Computed values

We ran PBE0-D3(BJ)//ωB97X-D3(BJ) on the gas-phase MoO2F2 + AlI3 ligand-exchange product complex before dissociation into MoO2FI and AlFI2 (singlet) (remark: not checked against measurements) and found that its enthalpy at 298 K with respect to the infinitely separated reactants is -132.5 kJ mol⁻¹.
When the reactant complex of the gas-phase protolysis RhCp(CO)2 + HCOOH → Rh(HCOO)(CO)2 + CpH (singlet) is calculated with PW6B95-D3(BJ)//ωB97X-D3(BJ) (remark: not checked against measurements), the enthalpy at 298 K with respect to the infinitely separated reactants is -25.5 kJ mol⁻¹.
When the gas-phase MoOCl3···AlH3 adduct formed prior to ligand exchange to MoH(O)Cl2 and AlH2Cl (doublet) is calculated with r2SCAN-D4//ωB97X-D3(BJ) (remark: not checked against measurements), the enthalpy at 298 K with respect to the infinitely separated reactants is -130.5 kJ mol⁻¹.
We ran PW6B95-D3(BJ)//ωB97X-D3(BJ) on the reactant complex of the gas-phase reaction Ru(EtCp)2 + C6H5OH → Ru(OC6H5)(EtCp) + EtCpH (singlet; second reactant: a molecular model of a phenolic hydroxyl; surface modeled: an oxidised carbon mask, or a resist; EtCpH: 1-ethylcyclopentadiene) (remark: not checked against measurements) and found that its enthalpy at 298 K with respect to the infinitely separated reactants is -34.5 kJ mol⁻¹.
We ran r2SCAN-D4//ωB97X-D3(BJ) on the product complex of the gas-phase protolysis Rh(MeCp)(chd) + HCl → Rh(chd)Cl + MeCpH (singlet; MeCpH: 1-methylcyclopentadiene, chd: 1,3-cyclohexadiene) (remark: not checked against measurements) and found that its enthalpy at 298 K with respect to the infinitely separated reactants is -28.8 kJ mol⁻¹.
When the product complex of the gas-phase silylation NiCp2 + SiH4 → Ni(SiH3)Cp + CpH (triplet) is calculated with r2SCAN-D4//ωB97X-D3(BJ) (remark: not checked against measurements), the enthalpy at 298 K with respect to the infinitely separated reactants is 107.8 kJ mol⁻¹.
We ran ωB97M-V//ωB97X-D3(BJ) (ωB97X-V for some structures) on an intermediate of the gas-phase ligand exchange MoF5 + BH3 → MoHF4 + BH2F (doublet, with both the old and the new bonds) (remark: not checked against measurements) and found that its enthalpy at 298 K with respect to the infinitely separated reactants is -74.8 kJ mol⁻¹.
We ran PW6B95-D3(BJ)//ωB97X-D3(BJ) on an intermediate complex in the ligand exchange ZnCl2 + AlI3 → ZnClI + AlClI2 in the gas phase (singlet, with both the old and the new bonds) (remark: not checked against measurements) and found that its enthalpy at 298 K with respect to the infinitely separated reactants is -137.2 kJ mol⁻¹.
We ran PBE0-D3(BJ)//ωB97X-D3(BJ) on the reactant complex of the gas-phase reaction Hf(N(CH3)2)3Cp + SiH3NHSiH3 → Hf(N(SiH3)2)(N(CH3)2)3 + CpH (singlet; second reactant: a molecular model of an imide bridge; surface modeled: silicon nitride) (remark: not checked against measurements) and found that its enthalpy at 298 K with respect to the infinitely separated reactants is -34.9 kJ mol⁻¹.
When the reactant complex of the gas-phase abstraction Ru(CH2CHCHCH2)(PhEt) + H → Ru(cyclo[C(CH2CH2)CHCHCHCHCH])(CH2CHCHCH2) + H2 (doublet; PhEt: ethylbenzene) is calculated with ωB97M-V//ωB97X-D3(BJ) (remark: not checked against measurements), the enthalpy at 298 K with respect to the infinitely separated reactants is -82.1 kJ mol⁻¹.
When an intermediate of the gas-phase ligand exchange CoCp2 + AlH3 → CoHCp + AlH2Cp (doublet, with both the old and the new bonds) is calculated with PBE0-D3(BJ)//ωB97X-D3(BJ) (remark: not checked against measurements), the enthalpy at 298 K with respect to the infinitely separated reactants is -72.3 kJ mol⁻¹.
When the reactant complex of the gas-phase ligand exchange RuCl2(CO)3 + Si2H6 → RuHCl(CO)3 + SiH3SiH2Cl (singlet) is calculated with ωB97M-V//ωB97X-D3(BJ) (remark: not checked against measurements), the enthalpy at 298 K with respect to the infinitely separated reactants is -84.1 kJ mol⁻¹.
We ran ωB97M-V//ωB97X-D3(BJ) (ωB97X-V for some structures) on the product complex of the gas-phase ligand exchange MoOF4 + Al(CH3)3 → MoO(CH3)F3 + Al(CH3)2F (singlet) (remark: not checked against measurements) and found that its enthalpy at 298 K with respect to the infinitely separated reactants is -192.4 kJ mol⁻¹.
When an intermediate of the gas-phase ligand exchange Cu(Me-amd) + SiH3N(CH3)2 → Cu(N(CH3)2) + SiH3N(C(CH3)(NCH3))(CH3) (singlet, with both the old and the new bonds; Me-amd: N,N'-dimethylacetamidinate) is calculated with PBE0-D3(BJ)//ωB97X-D3(BJ) (remark: not checked against measurements), the enthalpy at 298 K with respect to the infinitely separated reactants is -116.4 kJ mol⁻¹.
When the gas-phase PtCl2(CO)2···Al(CH3)3 adduct formed prior to ligand exchange to Pt(CH3)Cl(CO)2 and Al(CH3)2Cl (singlet) is calculated with ωB97M-V//ωB97X-D3(BJ) (remark: not checked against measurements), the enthalpy at 298 K with respect to the infinitely separated reactants is -47.8 kJ mol⁻¹.
When an intermediate of the gas-phase ligand exchange Rh(acac)(cod) + Al(CH3)3 → Rh(CH3)(cod) + Al(acac)(CH3)2 (singlet, with both the old and the new bonds; acac: acetylacetonate, cod: 1,5-cyclooctadiene) is calculated with PBE0-D3(BJ)//ωB97X-D3(BJ) (remark: not checked against measurements), the enthalpy at 298 K with respect to the infinitely separated reactants is -79.6 kJ mol⁻¹.
When the product complex of the gas-phase ligand exchange Rh(acac)3 + AlH3 → RhH(acac)2 + AlH2(acac) (singlet; acac: acetylacetonate) is calculated with PW6B95-D3(BJ)//ωB97X-D3(BJ) (remark: not checked against measurements), the enthalpy at 298 K with respect to the infinitely separated reactants is -242.6 kJ mol⁻¹.
When the reactant complex of the gas-phase reaction HfCl4 + Si(NH2)(OSiH3)3 → Hf(NH2)Cl3 + SiCl(OSiH3)3 (singlet; second reactant: a molecular model of an amino group on oxide; surface modeled: silicon oxynitride) is calculated with ωB97M-V//ωB97X-D3(BJ) (remark: not checked against measurements), the enthalpy at 298 K with respect to the infinitely separated reactants is -127.5 kJ mol⁻¹.
When an intermediate of the gas-phase ligand exchange Co(CH2CHCH2)(CO)3 + AlH3 → CoH(CO)3 + AlH2(CH2CHCH2) (singlet, with both the old and the new bonds, off the path) is calculated with PW6B95-D3(BJ)//ωB97X-D3(BJ) (ωB97X-V for some structures) (remark: not checked against measurements), the enthalpy at 298 K with respect to the infinitely separated reactants is -57.1 kJ mol⁻¹.
We ran PBE0-D3(BJ)//ωB97X-D3(BJ) on the reactant complex of the gas-phase reaction CoCp(CO) + Si(NH2)(OSiH3)3 → CoH(NHSi(OSiH3)3)Cp(CO) (triplet; second reactant: a molecular model of an amino group on oxide; surface modeled: silicon oxynitride) (remark: not checked against measurements) and found that its enthalpy at 298 K with respect to the infinitely separated reactants is -55.4 kJ mol⁻¹.
When the initial complex formed by AlF3 and SiH4 en route to Al(SiH3)F2 and HF via gas-phase silylation (singlet) is calculated with PW6B95-D3(BJ)//ωB97X-D3(BJ) (remark: not checked against measurements), the enthalpy at 298 K with respect to the infinitely separated reactants is -34.7 kJ mol⁻¹.
We ran PW6B95-D3(BJ)//ωB97X-D3(BJ) on an intermediate of the gas-phase ligand exchange MoO2Br2 + Al(N(CH3)2)3 → MoO2(N(CH3)2)Br + Al(N(CH3)2)2Br (singlet, with both the old and the new bonds) (remark: not checked against measurements) and found that its enthalpy at 298 K with respect to the infinitely separated reactants is -127.2 kJ mol⁻¹.
We ran r2SCAN-D4//ωB97X-D3(BJ) on the reactant complex of the gas-phase oxygen transfer Ru(tmm)(CO)2 + N2O → RuO(tmm)(CO)2 + N2 (singlet; tmm: trimethylenemethane) (remark: not checked against measurements) and found that its enthalpy at 298 K with respect to the infinitely separated reactants is -79.7 kJ mol⁻¹.
When the reactant complex of the gas-phase oxidative addition RhH(CO)3 + NH3 → RhH2(NH2)(CO)3 (singlet) is calculated with ωB97M-V//ωB97X-D3(BJ) (remark: not checked against measurements), the enthalpy at 298 K with respect to the infinitely separated reactants is -38.3 kJ mol⁻¹.